crystal & space group & case & method & result \\
\hline
PtMo3Te8 & Pmm2 & biaxially strained by +1.5% in the (010) plane & rev-vdW-DF2 & DOS within ~0.4 eV of EF 0.431 states/eV per atom \\
Cd3Mn2Te5 & R-3m & spins alternating (10-10) planes & PBEsol & DOS within ~0.4 eV of EF 0.372 states/eV per atom; maximum local spin moment 3.978 μB; energy relative to the FM-initialized state -18.50 meV per Mn atom \\
CrGa4 & C2/m & (001) in-plane biaxial strain of +2%, no out-of-plane cell relaxation & LDA & DOS within ~0.4 eV of EF 0.506 states/eV per atom; maximum local spin moment 3.230 μB \\
ordered Ru2Ge0.5Sn0.5 & P-6 & - & PBE & DOS within ~0.4 eV of EF 1.300 states/eV per atom \\